{"compound": "Ta2MoFe(110)", "space_group": "Fm-3m", "system": "4.4 Å film", "method": "MGGAC", "density of states N(E) averaged over approximately E_F ± 0.2 eV [states/eV per atom]": 0.911}